Simulation summary

DFT-HSE06 run on CsRb2K3TeS2Se3 (space group P1) finished: mean distance from Cs to its 12 nearest neighbours = 4.045 Å